ordered Zn0.375Cd0.625S0.5Se0.25Te0.25 [Cm] was studied in LDA (remark: doubtful: it includes the strain energy of another functional's geometry), where its alloy formation enthalpy from the Pm parent compounds Cd4S2SeTe and Zn4S2SeTe equals 7.387 meV atom⁻¹.
Within GGA-PBEsol, ordered Zn0.5Cd0.5S0.5Se0.25Te0.25 [Pm] is found to have an alloy formation enthalpy from the Pm parent compounds Cd4S2SeTe and Zn4S2SeTe of 13.60 meV atom⁻¹.